Computed values

Calculations on InIr2O6 (P21/m, #11) with HSE yield a calculated bandgap of 0.63 eV.
With HSE, we obtain for TcIn32As7P24 (P1, #1) a calculated bandgap of 1.32 eV.
With GW (G0W0 from r2SCAN), we obtain for orthorhombic SiAs2 (Pbam) (start: r²SCAN) a calculated bandgap of 1.70 eV.
With r2SCANh, we obtain for Mg16Ga7AlP8N32 (Cm, #8) a calculated bandgap of 4.04 eV.
Calculations on Ba2YBiO6 (R-3, #148) with HSE yield a calculated bandgap of 3.80 eV.
With r²SCAN, we obtain for Hf5IrSb2 (I4/mcm, #140) a calculated bandgap of 0.00 eV.
With r²SCAN, we obtain for SrPtGa (Pnma, #62) a calculated bandgap of 0.00 eV.
Calculations on Cu2HgGeSeS3 (Cm, #8) with HSE yield a calculated bandgap of 0.97 eV.
With GW (G0W0 from r2SCAN), we obtain for orthorhombic SiSe2 (start: r²SCAN) a calculated bandgap of 3.19 eV. As measured, SiSe2 (phase not stated) has a band gap of 2.4 eV.
With r²SCAN, we obtain for Fe5Co4 (I4/mmm, #139) a calculated bandgap of 0.00 eV.
Calculations on Ge5Se4S (C2/m, #12) with HSE yield a calculated bandgap of 0.15 eV.
Calculations on ZrVO4 (P2/c, #13) with HSE yield a calculated bandgap of 2.36 eV.